Q: What does HSE06 give for B on Ga's site next to a vacancy of Ga in zinc-blende GaAs [F-43m] (charge -1, spin 1, about Cs symmetry, nucleus: As with 4 Ga at 2.45 to 2.48 Å, 6.87 Å from the atom with the most spin, mean of 2 alike) (remark: the isotropic part lacks core polarization; in a test radical the isotropic part was over 25% off the all-electron value)?
A: The Fermi contact hyperfine constant of ⁷⁵As is 9.07 MHz and the b(⁷⁵As) (anisotropic hf term, A∥ = a + 2b) is 8.50 MHz.